First-principles data

Within r2SCAN meta-GGA, orthorhombic AuCuY2 (Amm2) is found to have an ε2^inter(0.5 eV) of 83, an ε2^inter(0.75 eV) of 51, an ε2^inter(1 eV) of 38, an ε2^inter(1.25 eV) of 33, an ε2^inter(1.5 eV) of 20 and an ε2^inter(2 eV) of 12.

orthorhombic AlGaAg3 (Cmcm) was studied in r2SCAN meta-GGA, where its ε2^inter(0.5 eV) equals 88, its ε2^inter(0.75 eV) equals 67, its ε2^inter(1 eV) equals 57, its ε2^inter(1.25 eV) equals 41, its ε2^inter(1.5 eV) equals 35 and its ε2^inter(2 eV) equals 19.

orthorhombic SnZrNiS3 (Cmcm) was studied in r²SCAN+rVV10, where its ε2^inter(3 eV) equals 11 and its ε2^inter(5 eV) equals 9.3.

tetragonal Al2AuIr2NiTi2 (P-4m2) was studied in r2SCAN meta-GGA, where its ε2^inter(3 eV) equals 20 and its ε2^inter(5 eV) equals 11.